1. interstitial H in non-crystalline In-Si oxide of metal ratio In:Si = 14:1, mean over sites: HSE06 hybrid DFT (remark: a learned potential made the glass; not checked against measurements; some of its traps are shallow in r2SCAN, and may ionise in a larger cell) formation energy difference ΔEf (OH adjacent to two trapped electrons − hydride, q = -1) -0.47 eV